DFT results

crystal & symmetry & theory & result \\
\hline
V3CAs & Pnma, No. 62 & LDA & net spin moment 0.00 μB/atom \\
Cr5O8 & C2/m & r²SCAN & V/N 9.7 Å3/atom \\
Zr3Rh3AlSn2 & P-62m & GGA-PBE & calculated density 8.40 g/cc; E_hull (compound itself excluded from the hull) 128 meV per atom; crystal binding energy relative to isolated atoms 5.75 eV/atom; N(E_F) 0.93 per eV per atom \\
PSF3 & Pnma, No. 62 & r2SCAN+D3 & V/N 18.5 Å3/atom \\
ScZnPO & R-3m & HSE & theoretical smallest direct band-gap energy E_g,dir 1.64 eV \\
Ni4CdP3 & Imm2 & r²SCAN & V/N 12.9 Å3/atom \\
AuTeCl & P21/m, No. 11 & r2SCAN+D4 & theoretical band gap E_g 1.19 eV \\
FeOsO4 & I41md, No. 109 & r2SCAN+U & calculated density 8.05 g/cc \\
Pd2I3Cl & Pc, No. 7 & rev-vdW-DF2 & V/N 29.5 Å3/atom \\
ThCl2F2 & Cmcm, No. 63 & r2SCAN+rVV10 & V/N 19.1 Å3/atom \\
ScMgGa & P-62m, No. 189 & r²SCAN & net spin moment 0.00 μB/atom \\
Ni2AlSi3 & P-4m2, No. 115 & r²SCAN & V/N 13.2 Å3/atom \\
RbCuFeF6 & P1, No. 1 & r2SCAN+rVV10 & heat of formation -2.50 eV/atom \\
Tl2CN2 & P-3m1, No. 164 & r2SCAN+rVV10 & heat of formation 0.09 eV/atom \\
Au3SBr & R3m & r2SCAN+rVV10 & heat of formation 0.05 eV/atom \\
PtIBr & P-1, No. 2 & r2SCAN+rVV10 & calculated density 7.69 g/cc; crystal binding energy relative to isolated atoms 3.20 eV/atom \\